First-principles data

With DFT (r2SCAN), we obtain for 3R-CCuNS an electron-phonon coupling λ with 0.05 holes per atom in r2SCAN of 0.102, a logarithmic mean energy of the phonons that couple with 0.05 holes per atom in r2SCAN of 13.4 meV, a superconducting temperature by anisotropic theory with 0.05 holes per atom in r2SCAN of 0.0 K and a superconducting temperature with 0.05 holes per atom in r2SCAN of 0.0 K.

Calculations on Bi2Sb2Te3Se3 (R3m) with r2SCAN+rVV10 yield a static dielectric constant of 81.2.

With r2SCAN+rVV10, we obtain for rhombohedral InScTe3 (R3m) a magnetic moment of 0.00 μB/atom.

With r2SCAN+U, we obtain for cubic BiCu7O12 (Im-3) (remark: without LO-TO splitting) a highest zone-center phonon of 616 cm-1.

With r2SCAN+rVV10, we obtain for tetragonal SiTeY2 (I41/amd) a bulk modulus of 66 GPa.

Calculations on orthorhombic Hf3NZn (Cmcm) with DFT (r2SCAN) yield a volume of 16.3 Å³/atom.

With DFT (r2SCAN), we obtain for Ce6VO12 (R-3) a volume of 14.6 Å³/atom.

Calculations on tetragonal Cs3F5Pd (P4/mbm) with hybrid DFT (HSE06) yield a calculated least direct gap of 4.75 eV.

With Boltzmann equation in PET-OMat, on a structure that the potential relaxed and DFT didn't, we obtain for calcite-type BO3V (R-3c) (temperature: 300) (remark: without scattering by spins) a mean lattice thermal conductivity at 300 K by the Boltzmann equation in a learned potential of 30.88 W/(m K), a lattice thermal conductivity in its best direction at 300 K by the Boltzmann equation in a learned potential of 31.70 W/(m K), a lattice thermal conductivity in its worst direction at 300 K by the Boltzmann equation in a learned potential of 29.24 W/(m K), a ratio of the best direction's lattice thermal conductivity to the worst's at 300 K by the Boltzmann equation in a learned potential of 1.08, a mean lattice thermal conductivity with one isotope of each element at 300 K by the Boltzmann equation in a learned potential of 31.15 W/(m K) and a lattice thermal conductivity along a at 300 K by the Boltzmann equation in a learned potential of 31.70 W/(m K).

Calculations on nisbite (NiSb2) with DFT (r2SCAN) yield a density of 7.92 g/cm³, an energy above competing phases of -22 meV/atom, a cohesive energy of 3.44 eV/atom and a states at Fermi level of 0.42 per eV per atom. When it is measured, the density is 7.984 g/cm³ (marcasite, 298 K).

Calculations on orthorhombic DyInO3 with r2SCAN+rVV10 yield a volume of 12.8 Å³/atom.

Calculations on alpha′-Ag3In (Pm-3m) with DFT (r2SCAN) yield a phonon-limited resistivity at 300 K along the best direction in r2SCAN of 5.74 μΩ cm.

With hybrid DFT (HSE06), we obtain for monoclinic Nb2O3 (C2/c) a volume of 11.1 Å³/atom.

Calculations on orthorhombic Nb3Pd (Cmmm) with DFT (r2SCAN) yield a width of the hyperbolic range of photon energy of 0.00 eV, a chroma C* of 6, a lightness L* of 84.1, a redness a* of 2, a yellowness b* of 6 and a least plasma energy over polarisations of 4.65 eV.

With DFT (r2SCAN), we obtain for an orthorhombic Ir5Mn3(111) slab (Cmmm) a surface energy of 2.62 J/m2.

With r2SCAN's bands fitted to HSE06's (with spin-orbit coupling), we obtain for monoclinic Cd4GeS6 (Cc) a band gap of the bands used, in HSE06 with spin-orbit coupling of 2.43 eV.